DFT results

Task: estimate the r2SCAN on HSE06 geometries result for a substitutional Sb impurity at the Al site (Sb_Al) in alpha-Al2O3 (space group R-3c) (charge -3, spin 1/2, about C1 symmetry, nucleus: O with 4 Al at 1.82 to 2.00 Å, 3.0 Å from the atom with the most spin) (remark: this charge is never the stable one; in a test radical the isotropic part was over 25% off the all-electron value).
Answer: isotropic ¹⁷O hyperfine constant A_iso -104 MHz and electron–nuclear dipolar coupling constant T for ¹⁷O (A∥ = A_iso + 2T) -7.63 MHz